* Pt2Ti2GeSi [R3m]: DFT (r2SCAN) hole effective mass mh* harmonically averaged over directions 0.656 m_e
* Y6InAgZn4 intermetallic [I4/mmm]: HSEsol volume 23.1 Å^3/atom
* TiWCu intermetallic [I4mm]: vdW-DF2 volume 15.8 Å^3/atom
* Cu3Sn2 [C2/m]: DFT (PBEsol) average distance from each atom to its closest neighbor 2.551 angstrom, unit-cell parameter a 8.460 angstrom, unit cell dimension b 3.411 angstrom, cell length c 6.489 angstrom, angle between the a and c axes of the conventional cell 118.0 °, average distance from the Sn site to its 12 nearest neighbors 2.921 angstrom
* B4N2PAs [P3m1]: DFT (PBEsol) N(E) within ~0.2 eV of EF 0.087 states/eV per atom
* InNbF6 [Fm-3m]: G0W0+BSE lowest direct exciton binding energy 1.814 eV, refractive index n at 589 nm with electron-hole interaction 1.463
* Nb2PdSi2 [Immm]: PET-OMat-S (machine-learned potential) lowest Γ-point phonon frequency excluding acoustic modes (imaginary reported as negative) 101.8 cm⁻¹
* MoHfTaC3 (molybdenum hafnium tantalum carbide) [Imm2]: DFT (r2SCAN) E_form -0.61 eV per atom
* BaAlGa2Si (barium aluminum gallium silicide) [I4mm]: DFT (PBEsol) volume 21.6 Å^3/atom
* HfSnSiGeO7 [P1], uniaxial [001] strain of -2.4%: DFT (r2SCAN) unit-cell parameter a 4.794 angstrom, unit cell dimension b 5.593 angstrom, cell length c 5.494 angstrom, density 5.944 g/cm3, average distance from each atom to its closest neighbor 1.764 angstrom, minimum first-shell distance around O 1.629 angstrom
* Au [Fm-3m]: hybrid DFT (HSE06) N(E) within ~0.2 eV of EF 0.236 states/eV per atom, average electron speed at the Fermi level 16.27 10⁵ m/s
* Tl4SiGe3P4 [Cm]: DFT (r2SCAN) N(E) within ~0.4 eV of EF 0.044 states/eV per atom